First-principles data

formula & space group & functional & average spin moment per Cr atom including induced moments [μ_B] \\
\hline
CrCsF6In2 & Pnnm, #58 & r2SCAN+U & 3 \\
Ag2AsCr2S6 & C2/m, #12 & r²SCAN & 2.5 \\